DFT results

Q: What does r2SCAN give for Sr$_2$RhIrGa$_4$ (Amm2, orthorhombic)?
A: The unscreened plasma frequency is 4.37 eV, the rms electron group velocity at E$_F$ is 5.79 ×10⁵ m/s, the figure of merit ρ$_{0λ}$ is 16.2 ×10⁻¹⁶ Ω m², the plasma frequency along the direction where it is lowest is 2.74 eV, the ω$_p$,max is 5.29 eV and the resistivity scaling figure of merit ρλ for the best axis is 11.7 ×10⁻¹⁶ Ω m².

Task: estimate the HSE06 result for Au$_2$PbP$_2$ (Cmcm, orthorhombic).
Answer: calculated bandgap 0.00 eV

Task: estimate the r2SCAN result for Ta$_3$Cr$_3$N (Fd$\bar{3}$m, cubic).
Answer: density of electronic states at ε$_F$ 0.60 per eV per atom

Q: What does r2SCAN give for YPtAgAu (F$\bar{4}$3m, cubic)?
A: The reflectivity at 450 nm is 43 %, the reflectivity at 550 nm is 48 %, the reflectivity at 633 nm is 75 % and the reflectivity at 650 nm is 78 %.